Crystal & System & Functional & Remark & Shortest O-La bond distance [Å] & Maximum O–La bond length [Å] & Interatomic distance of the O-Al bond (substrate to adsorbate) [Å] \\
\hline
hydroxylated hexagonal La2O3(0001), with 10.0 OH per nm² & surface O atom (bonded to 3 La, and to Al of the adsorbate; 0.7 Å below the adsorbate-free surface's top heavy atom) beside the adsorbed product of the step O-H* + AlEt3 → O-AlEt2* + C2H6, coverage 0.83 per nm² & r2SCAN+rVV10 & one of several forms of this termination; the surface is metastable, as it has a lower form; the product may have lower forms & 2.44 & 2.63 & 1.77 \\